First-principles data

* a-Si3N4 surface bearing 4.3 NH2 groups and 4.3 NH groups per nm², MoO2Cl2 adsorbed on a full inhibitor layer of butyltrihydroxysilane (bound by Si(nBu)(OH)3 + NH2* → SiC4H11O3* + NH3; 3.4 per nm²), supercell area 1.16 nm², p_gas = 10 Pa: transition-state theory on ωB97M-V//r2SCAN+rVV10 (remark: not checked against measurements; one patch of a glass that a learned potential made; the slab has a lower form; with estimated vibrations) log10 of the equilibrium fractional coverage by the intact molecule, ignoring reactions (400 °C) -8.7
* OH-terminated amorphous SiO2 (4.1 OH nm⁻²), HfCl4 adsorbed on a full inhibitor layer of trimethoxy(propyl)silane (bound by Si(nPr)(OMe)3 + H* → SiC5H13O2* + CH4O; 2.8 per nm²), supercell area 1.45 nm², p_gas = 10 Pa: transition-state theory on ωB97M-V//r2SCAN+rVV10 (remark: not checked against measurements; one patch of a glass that a learned potential made; the slab has a lower form; with estimated vibrations) log10 of the equilibrium fractional coverage by the intact molecule, ignoring reactions (250 °C) -4.7
* OH-terminated amorphous Al2O3 (7.2 OH nm⁻²), bis(tert-butylimido)bis(dimethylamido)molybdenum adsorbed on a full inhibitor layer of acetylacetone (enol) (bound by Hacac + OH* → C5H7O2* + H2O; 3.6 per nm²), less one molecule per cell,, supercell area 1.11 nm², p_gas = 10 Pa: transition-state theory on r2SCAN+rVV10 (remark: not checked against measurements; crowded by its periodic images; one patch of a glass that a learned potential made; the slab has a lower form; with estimated vibrations) log10 of the equilibrium fractional coverage by the intact molecule, ignoring reactions (250 °C) -6.3
* clean (110) facet of W, MoCl5 adsorbed on a full inhibitor layer of butanethiol (bound by BuSH → C4H9* + S* + ½ H2; 2.7 per nm²), less one molecule per cell,, supercell area 1.48 nm², p_gas = 10 Pa: transition-state theory on r2SCAN+rVV10 (remark: not checked against measurements; with estimated vibrations) log10 of the equilibrium fractional coverage by the intact molecule, ignoring reactions (400 °C) 0.0